Calculated properties

Calculations on monoclinic MgZn₂O₃ (Cm, no. 8) (ordered, space group Cm, 50% unlike pairs) with GGA-PBEsol yield a formation energy per atom of -1.90 eV per atom.

Calculations on cubic MgAg₆Cl₈ (Fm3̄m, no. 225) with GFN1-xTB (tight binding) (remark: without LO-TO splitting) yield a maximum zone-center phonon frequency (no LO-TO splitting) of 240 1/cm.